Computed values

Crystal, Symmetry, System, Method, Result
YPd₂Ge₂, I4/mmm, -, r²SCAN+rVV10, formation energy per atom -0.9 eV per atom
vanadium aluminium carbide, R-3m, at the lattice parameters of Ti₂AlC, PBEsol+DMFT, largest screened d-shell local moment in the paramagnetic phase 0.288 Bohr magnetons; largest instantaneous d-shell magnetic moment 1.851 Bohr magnetons; quasiparticle mass enhancement 1.306
AgNi₂Sn, P4/mmm, -, DFT (PBEsol), incompressibility 157 GPa
Mn2Nb5, R-3m, -, SevenNet-l3i5 (machine-learned potential), mean atomic volume 16 Å3/atom